First-principles data

Crystal & Symmetry & System & Functional & Remark & Result \\
\hline
reaction MoOCl3* + Si* → MoOCl2* + SiCl* on the Mo(110) surface & - & - & harmonic transition-state theory on RPBE//rev-vdW-DF2 & - & log10 of the forward rate coefficient in s⁻¹ per surface site at 200 °C, for unit coverages of the reactants 1.5; log10 of the forward rate coefficient in s⁻¹ per surface site at 300 °C, for unit coverages of the reactants 3.5; log10 of the forward rate coefficient in s⁻¹ per surface site at 400 °C, for unit coverages of the reactants 4.9; log10 k_b (s⁻¹ per site, unit coverages) at 300 °C 2.2 \\
ordered Hf0.5Zr0.5O2 & Cmmm, orthorhombic & W interstitial & r2SCAN with HSE06 band edges & a lower state may be missing; a further charge may be stable & highest thermodynamically stable charge state 6 e \\
monoclinic hafnium oxide & - & H-C pair (H_{i}–C_{O}), at the O site with 3 Hf neighbors (average distance 2.08 Å), spin moment 0 μB in the +1 charge state and 1 μB in the 0 charge state & r2SCAN & it has rearranged away from the named sites; a lower electronic state was found; one charge is never the lowest (negative U); the carrier changes its orbital on the way; one vibration describes it poorly; the host also self-traps holes; such barriers missed their lab check, and real ones can be far lower & classical h⁺ capture barrier (CCD curve crossing, q_initial = 0) 0.03 eV \\
α-cristobalite SiO2(101) with 4.9 NH2 per nm² & - & band of the symmetric N-H stretch of hydrogen-bonded NH2 bonded to Si (one mode per cell) at the reacting site after the step N-H* + Hf(NEtMe)4 → N-Hf(NEtMe)3* + HNEtMe, 1.6 nm² cell & PBEsol & such values missed their lab check in r2SCAN+rVV10; one of several forms of this termination; the product may have lower forms & harmonic vibrational frequency 3260 cm⁻¹ \\
isolated Co adatom on strained Ru(0001) (in-plane ε_xx = ε_yy = −3%) & - & - & RPBE & not checked against measurements & activation energy for adatom hopping along the easiest direction 0.202 eV \\
adsorbed CCHCHCHCO on Co(0001) & - & - & rev-vdW-DF2 & this method missed its lab check & formation energy relative to CH4(g), H2O(g) and H2(g) 5.59 eV \\
a polycrystalline fcc Cu interconnect line with a 1 nm nonconducting liner & - & trench twice as deep as wide, 295 K, diffuse walls, grain length a third of the conductor's width & PBEsol + a Boltzmann-Landauer line model & not checked against measurements; some of the line model's inputs missed their lab checks; the grain boundaries' resistance may not be converged; the grain boundaries' resistance may depend on the cell & interconnect line resistance per unit length, trench width 12 nm 511 Ω/μm \\
the reaction AlHF* → AlH* + F* on W(110) & - & - & rev-vdW-DF2 & - & length of the breaking Al-F bond in the transition state 3.21 Å; TS imaginary mode frequency with a frozen slab (absolute value) 58 cm⁻¹; transition-state net Bader charge of the adsorbate -0.35 e; ΔZPE‡ (forward) -0.03 eV \\